Computed values

bismuth ferrite (BiFeO3) [R3c]; revTPSS (remark: not the ground state); magnetic moment per atom 0.66 μ_B/atom [experimental value: BiFeO3 (perovskite): saturation moment per atom 0.01 μB (in a saturating field, 5 K, weak ferromagnetism of canted antiferromagnet, epitaxial film, SQUID magnetometry)]
Ti3AlO6 [R3], on the lattice of Ti3GaO6; PBE; magnetic moment per atom 0.15 μ_B/atom